HSE06 run on missing O atom with N added, near the boundary of amorphous SiO₂ on amorphous InGaZnO₄ (model 2), d_int = 2.3 Å (in a-InGaZnO₄, from interface #1) (remark: one site in one model; a metastable level; the glass itself may hold the carrier; a nearby site is lower; a lower state of another sort isn't counted; includes a wider rearrangement of the stack; an unsure charge correction; this method missed its lab check) finished: Fermi level above the amorphous InGaZnO₄ VBM at which charge states +4 and +3 have equal formation energy = 2.33 eV
TASK run on vacant O site with 2 N occupying 2 adjacent O sites, near the amorphous Al₂O₃/amorphous InGaZnO₄ interface, d_int = 1.2 Å (in a-Al₂O₃, from interface #1) (remark: one site in one model; a metastable level in HSE06; the defect moves or rebonds away from this site; includes a wider rearrangement of the stack; an unsure charge correction; the same calculation in HSE06 missed its lab check) finished: Fermi level above the amorphous InGaZnO₄ VBM at which charge states +4 and +3 have equal formation energy = 1.14 eV